crystal & symmetry & functional & result \\
\hline
orthorhombic ordered Si0.5Ge0.5 & I212121, no. 24 & DFT-PBEsol & arithmetic mean of the Voigt and Reuss shear moduli 56.43 GPa; E_Hill 137.5 GPa; VRH Poisson's ratio 0.218; estimated Vickers hardness (empirical correlation) 8.521 GPa; longitudinal sound velocity vl (polycrystalline) 6.312 km/s \\
trigonal Ta2HfSi2C5 & P3m1, no. 156 & PET-MAD-S 1.6 (machine-learned potential) & arithmetic mean of the Voigt and Reuss shear moduli 88.98 GPa; E_Hill 232.3 GPa; elastic tensor component C11 346.7 GPa; elastic tensor component C12 109.6 GPa; elastic tensor component C13 121.6 GPa; elastic tensor component C33 399.1 GPa \\
MgCu4In & F-43m & PET-OMAD-S (machine-learned potential) & arithmetic mean of the Voigt and Reuss shear moduli 44.11 GPa; E_Hill 115.8 GPa; elastic tensor component C11 148.1 GPa; elastic tensor component C12 79.93 GPa; elastic tensor component C44 52.41 GPa; VRH Poisson's ratio 0.312 \\
tetragonal K2AuBr4 & P4/mmm, no. 123 & DFT-PBEsol & arithmetic mean of the Voigt and Reuss shear moduli 6.66 GPa; E_Hill 17.00 GPa; elastic tensor component C11 25.42 GPa; elastic tensor component C12 9.80 GPa; elastic tensor component C13 6.14 GPa; elastic tensor component C33 20.23 GPa \\